DFT results

With DFT-PBEsol, we obtain for BaSrZr2O6 (space group Imm2) a computed E_g of 3.40 eV.
Calculations on monoclinic Cu3Zn2Al5 (space group Cm) (uniaxial strain ∥ [001]: +2.4%) with DFT (r2SCAN) yield a computed E_g of 0.00 eV.
Calculations on beta-silicon nitride (space group P63/m) (uniaxial strain ∥ [11-20]: +1.5%) with GFN1-xTB (tight binding) yield a computed E_g of 4.75 eV. Measurements on unstrained Si3N4 (amorphous) find a band gap of 5.0 eV (298 K).
Calculations on Al2NP (space group P-4m2) with hybrid DFT (HSE06) yield a computed E_g of 2.18 eV.
Calculations on wurtzite aluminum arsenide (space group P63mc) with GW (G0W0@PBEsol) yield a computed E_g of 2.33 eV. As measured, AlAs (F-43m) has a band gap of 2.16 eV (298 K).
With HSEsol, we obtain for a sheet of ZnBi2S4 a computed E_g of 1.81 eV.
With HSE06@PBE, we obtain for tetragonal ordered W0.75Mo0.25O3 (space group I4mm) a computed E_g of 2.00 eV.
Calculations on tetragonal Pb3ZrTi2O9 (space group P4mm) with B3LYP yield a computed E_g of 3.43 eV.
With hybrid DFT (HSE06), we obtain for HfNBr (space group R-3m) (on the lattice of HfNCl) a computed E_g of 2.65 eV.
With DFT-PBE, we obtain for Ti2GeO6 (space group C222) (on the lattice of Ti2SnO6) a computed E_g of 3.11 eV.
With hybrid DFT (HSE06), we obtain for MnCdCu4Si2Se8 (space group Pm) a computed E_g of 1.75 eV.
With GW (G0W0@LDA), we obtain for zincblende Si0.5Ge0.5 ((001) plane strained biaxially by +1%, remaining dimensions unchanged) a computed E_g of 0.89 eV. In experiments on Si0.5Ge0.5 (alloy, amorphous), the optical gap is 1.43 eV (film, hydrogenated a-Si,Ge:H, about 50 at.% Ge, magnetron sputtered, Tauc plot).
With DFT (r2SCAN), we obtain for orthorhombic W2CuPt (space group Pmm2) (lattice fixed to that of W2IrPt) a computed E_g of 0.00 eV.
With DFT-PBE, we obtain for tetragonal SrPbTi2O6 (space group P4mm) a computed E_g of 1.63 eV. When Pb0.5Sr0.5TiO3 (alloy) is measured, the optical gap is 3.55 eV (film).
Calculations on 2H-MoTe2 (space group P63/mmc) (-2% biaxial strain in the (0001) plane) with HSE06@PBE yield a computed E_g of 1.10 eV. In the lab, unstrained MoTe2 (2H, P63/mmc) shows a band gap of 1.0 eV (indirect, bulk).
Calculations on trigonal LaBiIn2O6 (space group P-3m1) (biaxially strained by -1.6% in the (0001) plane) with PBEsol0 yield a computed E_g of 3.04 eV.
With DFT-PBEsol, we obtain for orthorhombic GeSiCSn (space group Pmm2) (at 12 GPa) a computed E_g of 0.00 eV.
With DFT-PBEsol, we obtain for monoclinic IrCoAl2 (space group P21) a computed E_g of 0.00 eV.
Calculations on trigonal ordered W0.5Mo0.5S1.5Te0.5 (space group P3m1) (biaxially strained by +3% in the (0001) plane) with PBE0@PBE yield a computed E_g of 1.14 eV.
With PBE+U, we obtain for tetragonal VF2Cl (space group P4/mmm) a computed E_g of 1.06 eV.
With PBEsol+U, we obtain for orthorhombic HfWNb2O8 (space group Cmm2) a computed E_g of 0.00 eV.
Calculations on monoclinic ordered Mg0.5Zn0.5SiO3 (space group C2/c) with HSE06+D3(BJ) yield a computed E_g of 5.98 eV.
Calculations on monoclinic ordered Ge0.5Si2.5N4 (space group Pm) (sheared by +1.12% between the [001] and [010] axes) with DFT-PBEsol yield a computed E_g of 3.89 eV.
With HSE06@PBE, we obtain for SnPtS4 (space group P2/m) (-2.25% biaxial strain in the (001) plane) a computed E_g of 1.10 eV.